According to phonons alone in PBEsol, with the spins held in order, at 300 K, Fe$_{3}$Pd (Fm-3m) has a mean free path of conduction electrons at room temperature limited by lattice vibrations alone of 48.1 nm and a phonon-limited electrical resistivity at room temperature of 4.18 μΩ·cm.